DFT results

| Formula | Space group | Method | Remark | Ratio of bulk to shear moduli (K/G) | Longitudinal sound velocity [km/s] | S-wave velocity V$_S$ [km/s] | Average elastic wave velocity v$_m$ [km/s] | Debye temp. [K] | Glass limit of κ$_{lat}$ [W/mK] |
|---|---|---|---|---|---|---|---|---|---|
| hexagonal PdIrLa$_2$P$_2$ | P-6m2, No. 187 | r²SCAN | metallic, and in good metals electrons carry most of the heat | 2.75 | 4.60 | 2.28 | 2.56 | 276 | 0.67 |
| CuPtPSe2 | Cmc21 | r²SCAN | - | 2.57 | 4.65 | 2.35 | 2.64 | 297 | 0.74 |